Simulation summary

Calculations on Ta3TiCN3 [Pm] with HSE yield a calculated band gap of 0.00 eV.
With HSE, we obtain for YLaInSn [F-43m] (on the lattice of CaLaInSn) a lowest optical phonon at the zone centre (negative if imaginary) of 86.82 cm⁻¹.
Calculations on SrCu$_2$ [#191] with LDA yield a lowest optical phonon at the zone centre (negative if imaginary) of 126.7 cm⁻¹.
With GGA-PBEsol, we obtain for V$_6$Mo$_3$Mn$_2$Cr [#65] a volume of 12.9 Å³/atom.
Calculations on CuPbAsO$_4$ [#2] with HSE yield a calculated band gap of 3.30 eV.
With GGA-PBEsol, we obtain for In$_2$S$_2$Se [#71] a volume of 24.3 Å³/atom.
Calculations on In6AlP4As3 [R3m] with GGA-PBEsol yield a lowest optical phonon at the zone centre (negative if imaginary) of 27.60 cm⁻¹.
With MACE-MPA-0 (machine-learned potential), we obtain for Nb$_2$Ru$_3$Co [#166] an energy of formation of -0.09 eV/atom.